r2SCAN+rVV10 run on R-3m Ba3P2O8(0001) on R-3c Al2O3(0001) finished: ideal work of separation (W_sep) = 1.59 J/m2, shortest film–substrate distance = 1.86 Å, interface dipole potential = -2.29 eV
r2SCAN+rVV10 run on R-3m RbSmO2 (10-14) deposited on I-42d CuGaSe2 (101), coincidence cell 2 finished: ideal work of separation (W_sep) = 0.572 J/m2, shortest film–substrate distance = 1.79 Å, interface dipole potential = -1.86 eV
r2SCAN+rVV10 run on Fm-3m LuS (100) deposited on Cc Ga2Se3 (010) (remark: this method failed a lab check: work of separation) finished: ideal work of separation (W_sep) = 1.36 J/m2
r2SCAN+rVV10 run on P6_3/mmc MoS2 (0001) deposited on Fdd2 PdF4 (100) finished: ideal work of separation (W_sep) = 0.711 J/m2, shortest film–substrate distance = 2.65 Å, interface dipole potential = -4.53 eV
r2SCAN+rVV10 run on I-42m Zr3GeO8(001) on P63mc CdS(11-20) finished: ideal work of separation (W_sep) = 0.566 J/m2, shortest film–substrate distance = 2.32 Å
r2SCAN+rVV10 run on Im-3m K (100) deposited on P4/nmm CuMnAs (001) finished: ideal work of separation (W_sep) = 0.977 J/m2, shortest film–substrate distance = 3.20 Å, contact potential = -3.16 eV
r2SCAN+rVV10 run on R-3c Ga2O3 (01-12) deposited on R-3 ZnPtF6 (01-12) finished: ideal work of separation (W_sep) = 1.01 J/m2, shortest film–substrate distance = 1.88 Å, interface dipole potential = -2.29 eV
r2SCAN+rVV10 run on P4/mmm TiAlN2 (001) [rock salt (100)] deposited on P2_1/c MoO2 (010) finished: ideal work of separation (W_sep) = 2.59 J/m2, shortest film–substrate distance = 1.84 Å, contact potential = -4.53 eV
r2SCAN+rVV10 run on P63mc AlN(10-10) on Fm-3m CsF(100) finished: ideal work of separation (W_sep) = 1.04 J/m2, shortest film–substrate distance = 1.76 Å, interface dipole potential = 3.23 eV
r2SCAN+rVV10 run on P-3m1 SrMg2Sb2 (0001) deposited on R3m Sb2TeSe2 (0001) finished: ideal work of separation (W_sep) = 0.386 J/m2, shortest film–substrate distance = 3.10 Å
r2SCAN+rVV10 run on Pmmn Cu3Sn (001) deposited on R-3c TeO3 (11-20) (remark: this method failed a lab check: work of separation) finished: ideal work of separation (W_sep) = 2.31 J/m2
r2SCAN+rVV10 run on P63/mmc Zr(0001) on P6422 TaSi2(0001) finished: ideal work of separation (W_sep) = 4.44 J/m2, shortest film–substrate distance = 2.53 Å, contact potential = 0.156 eV
r2SCAN+rVV10 run on Fm-3m Pb (110) deposited on P2_1/c MoO2 (10-1) finished: ideal work of separation (W_sep) = 0.954 J/m2, shortest film–substrate distance = 2.33 Å, contact potential = -0.959 eV
r2SCAN+rVV10 run on I4_1/a NbO2 (100) deposited on I4_1/amd ZrSiO4 (100) finished: ideal work of separation (W_sep) = 1.19 J/m2, shortest film–substrate distance = 2.08 Å, interface dipole potential = 0.204 eV
r2SCAN+rVV10 run on Fm-3m MgSe (100) deposited on R-3m Ba2NF (10-14) finished: ideal work of separation (W_sep) = 0.987 J/m2, shortest film–substrate distance = 2.13 Å, interface dipole potential = 2.81 eV
r2SCAN+rVV10 run on P6_3/mmc RhTe (10-10) deposited on Pm-3m RbAu (110) (remark: this method failed a lab check: work of separation) finished: ideal work of separation (W_sep) = 0.818 J/m2